SrZrO3 perovskite (2 Y_Zr + 1 O vacancy per 8 f.u.) (lowest-energy configuration found, zero stress, space group Pm, pseudocubic axes with a ≤ b ≤ c) was studied in PBEsol (remark: the same calculation in PBEsol on the r2SCAN+rVV10 structure missed its lab check), where its optical permittivity along a equals 4.51, its optical permittivity along b equals 4.47 and its optical permittivity along c equals 4.46. Ca4Hf3O10 (Ruddlesden-Popper) (P21/c film, (001) orientation, biaxial strain of +2%, a ≤ b along the ideal Ruddlesden-Popper axes) was studied in PBEsol on r²SCAN+rVV10 geometries (remark: this method missed its lab check; the Ruddlesden-Popper cell can't hold tilts that may lower it), where its optical permittivity along a equals 4.27, its optical permittivity along b equals 4.27 and its optical permittivity along c equals 4.18.